r2SCAN gives La2ZnS4 (space group P21/m) an energy separation between the two highest valence bands of 0.20 eV.
r2SCAN+rVV10 gives InBr2 (space group Pnna) an energy separation between the two highest valence bands of 0.00 eV.
r2SCAN+rVV10 gives C7H4Cu2N6 (space group P212121) an energy separation between the two highest valence bands of 0.00 eV.
r2SCAN+rVV10 gives C6H4B2O4 (space group Pbca) an energy separation between the two highest valence bands of 0.00 eV.
r2SCAN+rVV10 predicts that Ca4NBr5 (space group C2/m) has an energy separation between the two highest valence bands of 0.02 eV.
r2SCAN+rVV10 predicts that C18H12N2O2Pt (space group P21/c) has an energy separation between the two highest valence bands of 0.00 eV.
r2SCAN+rVV10 gives LaY2ScSe6 (space group R3) an energy separation between the two highest valence bands of 0.04 eV.
r2SCAN+rVV10 gives CH5ClN6 (space group P21/c) an energy separation between the two highest valence bands of 0.00 eV.
r2SCAN+rVV10 gives NaZnAsSe3 (space group P21/m) an energy separation between the two highest valence bands of 0.16 eV.
r2SCAN+rVV10 predicts that NaPaS3 (space group R-3) has an energy separation between the two highest valence bands of 0.00 eV.
r2SCAN predicts that CaSF (space group Cmce) has an energy separation between the two highest valence bands of 1.63 eV.
r2SCAN+rVV10 gives CsHgTe (space group Immm) an energy separation between the two highest valence bands of 0.92 eV.